Computed values

Within PBEsol + Boltzmann transport, Pd/Si-terminated Fe2P-type Pd2Si(0001) with one adsorbed Cl atom per cell (cut with its top layer 1.75 Å above the next (Pd/Si) layer, termination variant 1, 145 Å² surface cell) (remark: the same calculation in r2SCAN missed its lab check on pure metals) is found to have a diffuseness 1 - p of electron scattering (share of drift momentum lost, 0 if specular) of 0.314, an added resistivity times thickness per surface of a thick film of 16.28 μΩ cm nm, a diffuse-scattering cross-section per defect of 36.7 Å² and a rise in resistivity times thickness over the clean surface's, scaled to one defect per nm² of 19.01 μΩ cm nm.
Within LAK on r2SCAN geometries, an In atom (bonded to 6 O; 2.69 Å from the defect) at interstitial H (charge +1; as a hydroxyl; nearest metals In at 2.7 Å, In at 2.8 Å, In at 2.9 Å, In at 2.9 Å and In at 3.0 Å) in a-In–Ga–Zn–O with cation ratio In:Ga:Zn = 2:3:1 (remark: such values missed their lab check, which had only other elements; a learned potential made the glass) is found to have a quadrupole coupling C_Q of ¹¹⁵In of -149 MHz.